DFT-PBEsol predicts that In1 Nb6 Sn1 in Pm-3 (remark: doubtful: the cell and its end members may not have kept one structure) has a Nb3Sn–Nb3In mixing energy (Pm-3n endmembers as reference) of 0.573 meV atom⁻¹.